DFT results

PBE0-D3(BJ) gives gaseous Ag(mmp) (mmp: 1-methoxy-2-methyl-2-propoxo) a dipole moment of 4.19 D, an E_HOMO of -5.96 eV, a calculated E_gap (HOMO-LUMO) of 3.64 eV, a ZPE of 413.5 kJ/mol, a standard molar entropy at 298 K of 426 J/(mol K) and a harmonic wavenumber of the strongest infrared band of 1164 cm^-1.
HSE06 on r2SCAN geometries gives an O atom (bonded to 4 In; 3.02 Å from the defect) at an O vacancy holding one H (charge -1; as H on metal; the missing O was bonded to 1 In and 3 Zn; nearest metals In at 1.9 Å, Zn at 1.9 Å, Zn at 2.3 Å, Zn at 2.4 Å and Zn at 3.6 Å) in amorphous In-Zn oxide (In:Zn = 1:2) (remark: such values missed their lab check; a learned potential made the glass; it may ionize in a larger cell; metals trap two of the electrons, and in HSE06 such forms are almost never as stable as charge +1) an oxygen-17 quadrupolar coupling C_Q of 2.24 MHz.
r2SCAN+rVV10//rev-vdW-DF2 gives the reaction CCO* → C2* + O* on Ru(10-11) (remark: the same calculation in rev-vdW-DF2 missed its lab check) an E_a from the adsorbed reactant of 1.46 eV.
dielectric-dependent r2SCAN hybrid on r2SCAN geometries gives C dopant on the Ge lattice site at the Shockley partial with 30° between its line and Burgers vector in germanium (space group Fd-3m, No. 227) (Burgers vector 1/6⟨112⟩, line along ⟨110⟩, glide plane (111), core structure: glide set, with its core atoms paired along the line, one defect per 16.1 Å of line) (remark: the same calculation in r2SCAN missed its lab check in Si; an electronic state is unsure) a segregation energy to the dislocation for charge state 0, sign chosen so that positive means attraction of 0.58 eV.
HSE06 predicts that polar orthorhombic (Pca21) ZrO2 with Gd on 3.12% of the cation sites and Ta on 3.12% of the cation sites (stress-free, one quasi-random Zr30GdTaO64 cell) has a tr(ε^S)/3 (static, relative) of 25.2, a static dielectric tensor component ε_11 at fixed strain, with 1 along the long axis a of 21.2, a constant-strain static dielectric constant, b-axis component of 27.4 and a static dielectric constant parallel to the polarization axis c at constant strain of 27.0.
r2SCAN+rVV10 gives ZrO2 with the monoclinic P21/c structure, Sc acceptors on 6.25% of the cation sublattice, O-site vacancies (1.56%) providing charge compensation (clamped to the polar phase's (111) plane at 0% biaxial strain, in its own lowest orientation, one quasi-random Zr30Sc2O63 cell) (remark: the monoclinic phase is strongly distorted) an average volume per cation of 35.38 Å^3 and a σ_∥ (mean in-plane stress, tensile positive) of 3.3 GPa.
HSE06 on r2SCAN geometries (VASP) gives S replacing As at the coherent twin interface with (111) twin plane in boron arsenide (space group F-43m, No. 216) (a rotation twin, charge +1) (remark: not checked against measurements; uncertain by about 0.005 eV from the potential step across the fault) a dopant segregation energy at the site closest to the fault plane, taken from the side of the polar fault with the lower dopant energy, negative values meaning segregation is favored of 0.054 eV and a dopant segregation energy at the most favorable site near the fault, taken from the side of the polar fault with the lower dopant energy, negative values meaning segregation is favored of -0.002 eV.
optB88-vdW//rev-vdW-DF2 predicts that the dissociation of adsorbed CH3NH2 to adsorbed CH3 and NH2 on Si-terminated TiSi(210) (lattice constants b < c < a) (remark: not checked against measurements) has an energy of reaction with all species adsorbed separately of 0.06 eV.